Calculated properties

Calculations on a sheet of Bi2TeSe2 in C2/m (1 layer) with PBE+D3(BJ) yield an E_form of -0.27 eV/atom.
With PBE, we obtain for ZrTaW2Si8 in C222 (remark: doubtful: it includes the strain energy of another functional's geometry) an E_form of -0.34 eV/atom.
With WC, we obtain for Nb3AsP2 in Cm (remark: doubtful: it includes the strain energy of another functional's geometry) an E_form of -0.97 eV/atom.
Calculations on D019 Ti3Ga in P63/mmc with LDA (remark: doubtful: it includes the strain energy of another functional's geometry) yield an E_form of -0.35 eV/atom.
Calculations on cotunnite-type zirconia in Pnma with SevenNet-0 (machine-learned potential) yield an E_form of -3.27 eV/atom. In the lab, ZrO2 (phase not stated) shows a formation enthalpy of -260 kcal/mol.
Calculations on tetragonal Sr2ZrTiO6 in I4/m with PBE (remark: doubtful: it includes the strain energy of another functional's geometry) yield an E_form of -3.20 eV/atom.
Calculations on rhombohedral GaSbTe3 in R3m with PET-OMat-S (machine-learned potential) (remark: doubtful: it includes the strain energy of another functional's geometry) yield an E_form of -0.12 eV/atom.
With PBE+D3(BJ), we obtain for a 2D sheet of monoclinic NbW2S5Se in Cm (1 layer) an E_form of -0.85 eV/atom.
With PBE, we obtain for orthorhombic InGaAlP3 in Imm2 an E_form of -0.41 eV/atom.
Calculations on K2AgSbCl6 in Fm-3m with PBEsol+D3 yield an E_form of -1.56 eV/atom.
With MACE-MPA-0 (machine-learned potential), we obtain for a 2D sheet of rhombohedral cadmium chloride in R-3m (1 layer) (remark: doubtful: it includes the strain energy of another functional's geometry) an E_form of -1.22 eV/atom.
With BLYP, we obtain for orthorhombic K2MnTe2 in Ibam (remark: doubtful: it includes the strain energy of another functional's geometry) an E_form of -0.89 eV/atom.
With MACE-MPA-0 (machine-learned potential), we obtain for Ta2NbAlCN3 in Pmm2 an E_form of -0.79 eV/atom.
With LDA, we obtain for SnS in Pnma (remark: doubtful: it includes the strain energy of another functional's geometry) an E_form of -0.56 eV/atom. Measurements on it find a formation enthalpy of -100 kJ/mol (298 K).
Calculations on tetragonal YSc4N5 in I4/m with LAK (remark: doubtful: it includes the strain energy of another functional's geometry) yield an E_form of -2.00 eV/atom.
With optB86b-vdW, we obtain for orthorhombic molybdenum digermanide (remark: doubtful: it includes the strain energy of another functional's geometry) an E_form of -0.18 eV/atom.